DFT results

| formula | method | defect formation energy relative to the atom in c-Si [eV] |
|---|---|---|
| O–Si(IV)–O pathway for silicon migration at the interface between (110) silicon and SiO<sub>2</sub> at a strain of -0.1% (model A, around site 12, 131° and 129° Si–O–Si angles) | HSE06 | 3.88 |
| single P hop via Si⁰-Si²⁺-O (Si(111)/SiO<sub>2</sub> interface, model A, entry no. 60, r(Si-Si) = 2.39 Å, θ(Si-O-Si) = 147°, strain ε = -3.1%) | HSE06 (CP2K, on relaxed structures, mesh: 1) | 1.08 |